crystal; system; method; result
orthorhombic yttrium(III) fluoride; calcium on the yttrium site (Ca_Y); r2SCAN; net atomic charge of Ca from Bader analysis, defect charge state -1 1.71 e
tetragonal lead(II) titanate; calcium on the titanium site (Ca_Ti); r2SCAN; "net atomic charge of Ca from Bader analysis, defect charge state 0 1.57 e; net atomic charge of Ca from Bader analysis, defect charge state -2 1.54 e"